Computed values

According to harmonic transition-state theory on RPBE//rev-vdW-DF2, the reaction Ru(tmm)(CO)3* → Ru(CO)3* + tmm* on Ru(0001) precovered with 3.8 NH per nm² (1.59 nm² cell, tmm: trimethylenemethane) (remark: an adsorbed state may be short-lived; the barrier may be too high, as the path starts above the reactants' lowest state; DFT didn't follow the whole path; may be too fast, as any rise to the separated fragments isn't counted) has a decadic logarithm of the forward rate coefficient in s⁻¹ at 200 °C of 4.4, a decadic logarithm of the forward rate coefficient in s⁻¹ at 300 °C of 5.9 and a decadic logarithm of the forward rate coefficient in s⁻¹ at 400 °C of 7.0. At the r2SCAN molecular dynamics level, a PKA on the O sublattice of Al2 O3 (corundum lattice, primary knock-on atom with 4 bonds to Al, 190-atom simulation cell at 0 K, initial velocity along [-0.23 1 -0.77 0.51], 55° off the direction of a bond partner, impact parameter 0.7 Å for the O atom 2.6 Å ahead) shows a peak kinetic energy of any non-PKA atom (11.9 eV recoil) of 1.8 eV, a peak kinetic energy of any non-PKA atom (14.3 eV recoil) of 2.4 eV, a peak kinetic energy of any non-PKA atom (17.2 eV recoil) of 2.9 eV, a peak kinetic energy of any non-PKA atom (20.6 eV recoil) of 3.1 eV, a peak kinetic energy of any non-PKA atom (24.8 eV recoil) of 6.5 eV and a peak kinetic energy of any non-PKA atom (29.7 eV recoil) of 4.4 eV. According to LAK on r2SCAN geometries, an O atom (bonded to 3 In; 3.94 Å from the defect) at an O vacancy holding one H (charge +1; as H on metal; the missing O was bonded to 3 In and 1 Zn; nearest metals In at 2.0 Å, In at 2.4 Å, In at 2.5 Å, Zn at 2.9 Å and In at 3.4 Å) in amorphous 5:1:3 indium-gallium-zinc oxide (remark: such values missed their lab check; a learned potential made the glass; the structure isn't a minimum in HSE06) has a nuclear quadrupole coupling constant C_Q of ¹⁷O of 3.49 MHz. According to r2SCAN + Boltzmann transport with a constant mean free path, CrB-type ScSi (structure optimized with r2SCAN, axes chosen so that b > a > c) (remark: this method missed its lab check; so anisotropic that a polycrystal's value can lie far from the mean) has a 1/(e·abs(mean RH)) at 295 K of 4.64 ×10²² cm⁻³ and a Hall mobility per nm of mean free path at 295 K of 0.899 cm²/(V s). According to LAK on r2SCAN geometries, a Ga atom (neighbours O at 1.83, 1.85 and 1.94 Å; nearest metal Ga at 3.06 Å; 1.91 Å from the defect) with the most spin in its sphere at an O vacancy (charge +1; the missing O was bonded to 3 Ga; nearest metals Ga at 1.9 Å, Ga at 2.2 Å, Ga at 2.6 Å, Ga at 2.7 Å and Ga at 2.9 Å) in a-Ga2O3 (remark: a learned potential made the glass; this form is never the stable one in HSE06) has an integrated s spin density within the atom's PAW sphere of 0.154 electrons, a spin-up minus spin-down p occupancy of the atom's PAW sphere of 0.111 electrons and a l = 2 spin population in the atom's PAW augmentation sphere of 0.000 electrons. At the scalar-relativistic MP2 level, an isolated neutral Cl–Kr atom pair (energies in the center-of-mass system, collision at zero impact parameter, lowest state found) (remark: not checked against measurements) shows a minimum internuclear distance at a collision energy of 1000 eV of 0.531 Å. At the r2SCAN + one-dimensional multiphonon theory with HSE06 coupling level, the Re_Zr defect in baddeleyite (ZrO2) (net magnetization 3 μB (q = 0), 2 μB (q = -1)) (remark: from an extrapolated curve; near or past the s-wave limit, so it only shows fast capture; such values missed their lab check badly, and real capture can be far faster) shows a σn (direct multiphonon, 300 K, q = 0) of 6.2e-15 cm². At the RPBE//rev-vdW-DF2 level, H2 on Si-terminated tetragonal MoSi2(112) at an initial Si adatom coverage of 12.1 × 10¹⁴ cm⁻² (lateral cell area: 1.24 nm²) (remark: the same calculation in rev-vdW-DF2 missed its lab check on clean surfaces) shows an Ead (negative = bound) of 0.02 eV and a weakening of adsorption relative to the clean surface (positive if weaker) of 0.00 eV. According to ωB97M-V//ωB97X-D3(BJ), the gas-phase reaction e + CI4 → CI3 + I⁺ + 2e has a thermochemical onset at 0 K of 11.87 eV. According to ωB97X-D3(BJ), the product complex of the gas-phase reaction Ru(cyclo[CHCHCHCHN])(EtCp) + SiH(NH2)3 → RuH(EtCp) + Si(NH2)3(cyclo[NCHCHCHCH]) (singlet; second reactant: a molecular model of a hydride on nitride; surface modeled: silicon nitride) has a Si-N bond distance (bond that forms during the reaction) of 1.74 Å and a Si-N MBO (bond formed on reaction) of 0.97. According to LAK on r2SCAN geometries, a Zn atom (neighbours O at 1.82, 1.93 and 2.02 Å; nearest metal Zn at 2.54 Å; 3.91 Å from the defect) at an O vacancy holding one H (charge 0; as H on metal; the missing O was bonded to 3 In and 1 Ga; nearest metals Ga at 1.9 Å, In at 2.6 Å, In at 2.6 Å, In at 3.2 Å and Ga at 3.2 Å) in low-density a-InGaZnO4 (ρ = 5.53 g/cm³) (remark: not checked against measurements; a learned potential made the glass; the isotropic part lacks core polarization; this form is never the stable one in HSE06) has an isotropic ⁶⁷Zn hyperfine coupling constant of 116 MHz, a smallest-magnitude principal value of the ⁶⁷Zn hyperfine tensor of 102 MHz, an intermediate-magnitude principal component of the zinc-67 hyperfine interaction of 105 MHz and a ⁶⁷Zn HFC tensor principal value of greatest magnitude of 142 MHz. At the r2SCAN+rVV10 level, wurtzite-structure Al0.67Sc0.33N with 16.7% of its cation sites occupied by Y (no applied stress, one quasirandom Al24Sc16Y8N48 supercell, lowest-energy route found for polarity inversion of 48 f.u., path unconstrained) (remark: not checked against measurements) shows a transition-state energy for polarization switching, relative to the initial polar state of 42.7 meV per formula unit.